DFT results

formula, symmetry, case, theory, remark, result
Mo5RhAl2, "P-4m2, No. 115", -, DFT (r2SCAN), -, "near-Fermi-level density of states (DOS, window half-width ≈ 0.4 eV) 0.652 states/eV per atom"
In5Bi, "R32, No. 155", "neutral interstitial oxygen atom, 24-atom cell", DFT (r2SCAN), "doubtful: the cells may differ in a second way, such as a distortion that only some of them made, so their differences needn't come from the stated change", "near-Fermi-level density of states (DOS, window half-width ≈ 0.4 eV) 0.436 states/eV per atom"
VTa2NbC4, "R3m, No. 160", "neutral vacancy on the niobium sublattice, 32-atom cell", AM05, -, "near-Fermi-level density of states (DOS, window half-width ≈ 0.4 eV) 0.356 states/eV per atom"
UAsTe, "P4/nmm, No. 129", "bismuth incorporated on the tellurium sublattice, 1 in 8", hybrid DFT (HSE06), "doubtful: the cells may be in different spin or electronic states, so their differences needn't come from the stated change", "near-Fermi-level density of states (DOS, window half-width ≈ 0.4 eV) 0.338 states/eV per atom; spin polarization near the Fermi level 44.08 %; net μ_spin per cell 18.66 Bohr magnetons; largest local magnetic moment (spin contribution) 2.502 Bohr magnetons"